At the GGA-PBE level, orthorhombic ordered CaZr0.5Ti0.5O3 in Pmm2 (remark: without LO-TO splitting) shows a highest zone-center phonon frequency of 745 cm⁻¹.
According to LDA, a 2D slab of VSeTe has a net magnetic moment of 0.26 μB per atom.